DFT results

| Crystal | Symmetry | Functional | Remark | Result |
|---|---|---|---|---|
| Na2Ni3O5 | P-1 | Boltzmann equation in r2SCAN+U | without scattering by spins | ratio of κ_ph along the most conductive direction to that along the least conductive (300 K, Boltzmann equation, r²SCAN+U) 1.63; lattice thermal conductivity along the least conductive direction at 300 K (BTE, r2SCAN+U) 7.20 W m⁻¹ K⁻¹; average κ_lat (r2SCAN+U, 300 K) 9.40 W m⁻¹ K⁻¹ |
| Sm2NiPtO6 | P21/c | Boltzmann equation in r2SCAN+U | without scattering by spins | ratio of κ_ph along the most conductive direction to that along the least conductive (300 K, Boltzmann equation, r²SCAN+U) 1.18; lattice thermal conductivity along the least conductive direction at 300 K (BTE, r2SCAN+U) 5.41 W m⁻¹ K⁻¹; r2SCAN+U BTE lattice thermal conductivity κ_lat at 300 K, averaged over x, y and z 5.91 W m⁻¹ K⁻¹; average κ_lat (r2SCAN+U, 300 K, grain size 50 nm) 3.1 W m⁻¹ K⁻¹ |
| triclinic CuWO4 | - | Boltzmann equation in r2SCAN+U | without scattering by spins | ratio of κ_ph along the most conductive direction to that along the least conductive (300 K, Boltzmann equation, r²SCAN+U) 3.22; lattice thermal conductivity along the least conductive direction at 300 K (BTE, r2SCAN+U) 2.89 W m⁻¹ K⁻¹; r2SCAN+U BTE lattice thermal conductivity κ_lat at 300 K, averaged over x, y and z 6.43 W m⁻¹ K⁻¹; average κ_lat (r2SCAN+U, 300 K, grain size 50 nm) 3.9 W m⁻¹ K⁻¹ |
| MnTi2O2(PO4)2 | P21/c | Boltzmann equation in r2SCAN+U | without scattering by spins | ratio of κ_ph along the most conductive direction to that along the least conductive (300 K, Boltzmann equation, r²SCAN+U) 1.32; lattice thermal conductivity along the least conductive direction at 300 K (BTE, r2SCAN+U) 3.59 W m⁻¹ K⁻¹; r2SCAN+U BTE lattice thermal conductivity κ_lat at 300 K, averaged over x, y and z 4.04 W m⁻¹ K⁻¹; average κ_lat (r2SCAN+U, 300 K, grain size 20 nm) 2.2 W m⁻¹ K⁻¹ |
| KCrV2O7 | P2/c | Boltzmann equation in r2SCAN+U | without scattering by spins | ratio of κ_ph along the most conductive direction to that along the least conductive (300 K, Boltzmann equation, r²SCAN+U) 4.98; lattice thermal conductivity along the least conductive direction at 300 K (BTE, r2SCAN+U) 1.18 W m⁻¹ K⁻¹; average κ_lat (r2SCAN+U, 300 K) 3.88 W m⁻¹ K⁻¹ |
| AgCrO4 | P-1 | Boltzmann equation in r2SCAN+U | without scattering by spins | ratio of κ_ph along the most conductive direction to that along the least conductive (300 K, Boltzmann equation, r²SCAN+U) 4.53; lattice thermal conductivity along the least conductive direction at 300 K (BTE, r2SCAN+U) 0.80 W m⁻¹ K⁻¹; r2SCAN+U BTE lattice thermal conductivity κ_lat at 300 K, averaged over x, y and z 2.40 W m⁻¹ K⁻¹; average κ_lat (r2SCAN+U, 300 K, grain size 50 nm) 1.8 W m⁻¹ K⁻¹ |
| AlMoO4 | Cmmm | Boltzmann equation in r2SCAN+U | without scattering by spins | ratio of κ_ph along the most conductive direction to that along the least conductive (300 K, Boltzmann equation, r²SCAN+U) 1.31; lattice thermal conductivity along the least conductive direction at 300 K (BTE, r2SCAN+U) 18.29 W m⁻¹ K⁻¹; r2SCAN+U BTE lattice thermal conductivity κ_lat at 300 K, averaged over x, y and z 21.83 W m⁻¹ K⁻¹; average κ_lat (r2SCAN+U, 300 K, grain size 50 nm) 11.9 W m⁻¹ K⁻¹ |
| Sr2FePdO6 | R-3 | Boltzmann equation in r2SCAN+U | without scattering by electrons or spins; metallic, and in good metals electrons carry most of the heat; the lattice part leaves out scattering by electrons, so may be too high | ratio of κ_ph along the most conductive direction to that along the least conductive (300 K, Boltzmann equation, r²SCAN+U) 1.10; lattice thermal conductivity along the least conductive direction at 300 K (BTE, r2SCAN+U) 1.56 W m⁻¹ K⁻¹; average κ_lat (r2SCAN+U, 300 K) 1.62 W m⁻¹ K⁻¹ |